{"formula": "baddeleyite-type HfO2", "case": "phosphorus incorporated on the oxygen sublattice (PO), 4-fold Hf-coordinated O site, mean distance 2.20 Å, total magnetic moment 0 μB for q = +5 and 1 μB for q = +4, metastable configuration for q = +5", "xc": "HSE06", "remark": "it has rearranged away from the named sites; one charge is never the lowest (negative U); an unsure charge correction; such energies were too low in their lab check", "vertical emission energy if radiative (electron capture at charge +5) [eV]": 1.13, "vertical photoionization energy (electron release from charge +4) [eV]": 5.61}